Simulation summary

At the r²SCAN level, NdLi3Sb2 (P-3m1) shows a real part of the dielectric function at 633 nm of 9.5 and an Im(ε) at 633 nm of 14.